Computed values

## Li₁₅Ta₁₆O₄₈ in R3
r2SCAN results
density of states at the Fermi level with spin-orbit coupling: 0.18 per eV per atom
cohesive energy with SOC: 6.46 eV atom⁻¹

## Hf₂ZrC₃ in P3̄m1
r2SCAN results
density of states at the Fermi level with spin-orbit coupling: 0.13 per eV per atom
cohesive energy with SOC: 7.80 eV atom⁻¹

## Ta₂MoS₆ in Cm
r²SCAN+rVV10 results
density of states at the Fermi level with spin-orbit coupling: 0.46 per eV per atom

## Bi₃P in R3m
r²SCAN+rVV10 results
density of states at the Fermi level with spin-orbit coupling: 0.11 per eV per atom

## ordered Hf₀.₂Zr₀.₈N in I4/m
r2SCAN results
density of states at the Fermi level with spin-orbit coupling: 0.32 per eV per atom
cohesive energy with SOC: 7.16 eV atom⁻¹

## Pd5SnSe2 in I4/mmm
r²SCAN+rVV10 results
density of states at the Fermi level with spin-orbit coupling: 0.36 per eV per atom

## CuSn₂As₃ in Cc
r²SCAN+rVV10 results
density of states at the Fermi level with spin-orbit coupling: 0.015 per eV per atom

## AgTaS₃ in Cmcm
r2SCAN results
density of states at the Fermi level with spin-orbit coupling: 0.011 per eV per atom

## TiTaMoGa in P4mm
r2SCAN results
density of states at the Fermi level with spin-orbit coupling: 0.36 per eV per atom

## ReGa₃ in P4₂/mnm
r2SCAN results
density of states at the Fermi level with spin-orbit coupling: 0.48 per eV per atom

## Ta₄MoC₄ in I4/m
r2SCAN results
density of states at the Fermi level with spin-orbit coupling: 0.23 per eV per atom

## TaSb in P4/nmm
r²SCAN+rVV10 results
density of states at the Fermi level with spin-orbit coupling: 0.17 per eV per atom

## Ca4Ag3Bi in R-3m
r2SCAN results
density of states at the Fermi level with spin-orbit coupling: 0.39 per eV per atom

## Hf2Cr2C3 in C2/m
r2SCAN results
density of states at the Fermi level with spin-orbit coupling: 0.35 per eV per atom
cohesive energy with SOC: 6.55 eV atom⁻¹

## ScPTe in Pmmn
r²SCAN+rVV10 results
density of states at the Fermi level with spin-orbit coupling: 0.35 per eV per atom

## rock-salt americium antimonide
r²SCAN+rVV10 results
density of states at the Fermi level with spin-orbit coupling: 1.74 per eV per atom